Calculated properties

- SnPtLaLi in F-43m, #216, Ni_{Pt} defect, 1 in 8: BLYP (remark: doubtful: it includes the strain energy of another functional's geometry) ΔE_sub 1.48 eV
- ordered Zr0.6Ti0.4N in C2/m, #12, W_{Zr} defect (site 1 of 2), 1 in 15: optPBE-vdW density of states within about 0.4 eV of the Fermi energy 0.396 states/eV per atom
- SnAuLa (110) surface in F-43m, #216, 9.7 Å film: TASK electron affinity (EA) 2.69 eV
- Tl2Pd4PtNi in Cmmm, #65: DFT-PBEsol density of states within about 0.4 eV of the Fermi energy 0.973 states/eV per atom, spin polarization near EF -21.63 %, largest atomic spin magnetic moment 0.480 Bohr magnetons, PtPd2Tl–NiPd2Tl mixing energy (P4/mmm endmembers as reference) 3.068 meV atom⁻¹
- CoS2Cl2 (001) surface in C2/m, #12, 20.9 Å film: DFT (LDA) work function φ 5.67 eV
- VNbTa2O10 in Pm, #6: DFT-r2SCAN me* 1.21 m0
- Pt3Pd3Y2Si in P1, #1: PET-MAD-S 1.6 (machine-learned potential) Hill-averaged shear modulus GH 44.74 GPa, VRH Young's modulus 121.8 GPa, highest phonon frequency at q = 0 for the cell used in the calculation 449.3 cm^-1, Voigt-Reuss-Hill Poisson ratio ν_VRH 0.361, vL (polycrystal) 4.215 km/s, polycrystalline transverse sound velocity 1.963 km/s
- Ba8Bi5Te in I-4, neutral Te-on-Bi antisite (site 2 of 2), 28-atom cell, from the pure elements: r²SCAN+SOC (remark: doubtful: it includes the strain energy of another functional's geometry) E_form -1.95 eV
- Y3Fe4Si4 in I-42m, Ti substituting for Y, 1 in 9: r²SCAN+SOC density of states within about 0.4 eV of the Fermi energy 0.779 states/eV per atom
- CdPbOCl2 in P2_1/c, #14, neutral Cd_{Pb} defect, 40-atom cell: DFT-HSE06 average outward relaxation of the first-neighbor shell around the defect 0.045 Å, largest displacement magnitude among host-lattice atoms 0.630 Å
- Pb2FeC6N6 in P-3, #147: TASK theoretical E_gap 4.48 eV
- ZnMgSeTe in R3m, #160, As_{Se} defect, 1 in 7: DFT-r2SCAN ΔE_sub 2.73 eV
- Zn3Cd4Te7 in Imm2, #44, neutral V_{Cd} defect (site 3 of 4), 28-atom cell: DFT-r2SCAN average outward relaxation of the first-neighbor shell around the defect -0.256 Å, largest displacement magnitude among host-lattice atoms 0.262 Å
- Pt3CaB in P4mm, #99, O_{B} defect, 1 in 8: DFT-r2SCAN density of states within about 0.4 eV of the Fermi energy 0.351 states/eV per atom
- CuSr2Si2O7 in P-42_1m, #113, Bi_{Cu} defect, 1 in 4: PET-OMat-S (machine-learned potential) ΔE_sub -0.75 eV
- Ga7Zn5La in C2, #5, neutral V_{Ga} defect (next to 5 Ga, 2 La and 5 Zn), 26-atom cell: vdW-DF2 density of states within about 0.4 eV of the Fermi energy 0.366 states/eV per atom
- AlIn2Ga5As7Sb in Pm: M06-SX theoretical E_gap 0.16 eV
- ZrNa2Cl6 in R-3, #148, freestanding sheet, 4 layers: r²SCAN+D3(BJ) theoretical Eg^dir 4.138 eV
- NiCu3O4 in Fmmm, #69: DFT-r2SCAN density of states within about 0.4 eV of the Fermi energy 0.227 states/eV per atom, spin polarization near EF -0.05 %, largest atomic spin magnetic moment 0.642 Bohr magnetons, CuO–NiO mixing energy (P42/mmc endmembers as reference) -35.95 meV atom⁻¹
- BiTaTi2 (110) surface in P4/mmm, #123, 9.8 Å film: DFT-HSE06 work function φ 4.25 eV
- KNaCa2Br6 in R3: PBEsol+D3 hole effective mass (harmonic mean over directions) 0.856 m0
- Au2Y in I4/mmm, #139, Zn_{Au} defect, 1 in 18: DFT-PBEsol ΔE_sub 0.83 eV
- Ag2TbSi2 in I4/mmm, #139: DFT-HSE06 theoretical E_gap 0.00 eV
- Zn2ZrMg, (110) slab, about 9 Å thick, with Ag for the outermost Mg: DFT-r2SCAN density of states within about 0.2 eV of the Fermi energy 0.689 states/eV per atom